Q: What does DD-PBE0 give for a single N-for-O substitution in an amorphous oxide with cation composition In:Ga:Zn = 2:1:1 (first shell of the O site before the defect is introduced: Ga at 1.87 Å, In at 2.05 and 2.14 Å) (remark: a learned potential made the glass; not checked against measurements, and a related check on crystals missed; one site in one model)?
A: The energy change on filling the oxygen vacancy from ½N₂ (charge 0 before and -1 after, Fermi level at the conduction band edge, negative if favourable) is 0.33 eV and the energy change on filling the oxygen vacancy from ½N₂ (charge +2 before and -1 after, Fermi level at the conduction band edge, negative if favourable) is -1.40 eV.

Q: What does PBEsol + a Boltzmann-Landauer line model give for a polycrystalline fcc Ir interconnect line with a 1 nm nonconducting liner (trench twice as deep as wide, 295 K, diffuse walls, grain length three times the conductor's width) (remark: not checked against measurements; some of the line model's inputs missed their lab checks)?
A: The resistance per unit length for a 12 nm wide trench is 379 Ω/μm.

Q: What does GGA-PBEsol give for randomly placed Ru vacancies in tetragonal Ru₂Al₃ [I4/mmm] (6.0 defects per 100 lattice sites, i.e. 15% of the Ru sublattice)?
A: The minimum Ru–Ru nearest-neighbor distance is 2.90 angstrom, the d_min(Ru–Al) is 2.44 angstrom and the minimum Al–Al nearest-neighbor distance is 2.63 angstrom.

Q: What does scalar-relativistic ωB97M-V give for the phosphorus–scandium neutral-atom pair in isolation (lowest electronic state found, unrestricted calculation) (remark: unlike r2SCAN's)?
A: The number of unpaired electrons (n_α − n_β) at r = 1.1 Å is 0.00, the number of unpaired electrons (n_α − n_β) at r = 1.2 Å is 0.00 and the number of unpaired electrons (n_α − n_β) at r = 1.3 Å is 0.00.

Q: What does HSE06 on r2SCAN geometries give for an O atom (bonded to 1 In and 2 Ga; 3.40 Å from the defect) at interstitial H (charge +1; as a hydroxyl; nearest metals In at 2.7 Å, Ga at 2.7 Å, In at 2.7 Å, Ga at 2.8 Å and In at 2.9 Å) in amorphous oxide of In and Ga in the atomic ratio 1:1 (remark: such values missed their lab check; a learned potential made the glass; includes a lasting rearrangement of the glass)?
A: The oxygen-17 quadrupolar coupling C_Q is 5.64 MHz.

Q: What does r2SCAN+rVV10//rev-vdW-DF2 give for the reaction SiHCl2* → SiCl2* + H* on Si-terminated hexagonal MoSi2(10-11) (remark: not checked against measurements)?
A: The reaction energy with each species adsorbed separately is -0.87 eV.

Q: What does r2SCAN + spin-orbit coupling give for CaRh2Ge2 [I4/mmm] (remark: not checked against measurements)?
A: The Sharvin conductance per unit area through the (001) plane is 0.480 ×10¹⁵ S/m², the Sharvin conductance per unit area through the (100) plane is 0.368 ×10¹⁵ S/m², the Sharvin conductance per unit area through the (110) plane is 0.366 ×10¹⁵ S/m², the Sharvin conductance per unit area through the (101) plane is 0.391 ×10¹⁵ S/m², the Sharvin conductance per unit area through the (111) plane is 0.375 ×10¹⁵ S/m² and the orientation-averaged ballistic conductance per unit area is 0.406 ×10¹⁵ S/m².

Task: estimate the HSE06 on r2SCAN geometries result for an O atom (bonded to 1 Ga and 2 Zn at 1.80 to 1.96 Å) in amorphous oxide of Ga and Zn in the atomic ratio 1:2 (pristine, quenched model 2) (remark: such values missed their lab check; a learned potential made the glass).
Answer: oxygen-17 quadrupolar coupling C_Q 5.85 MHz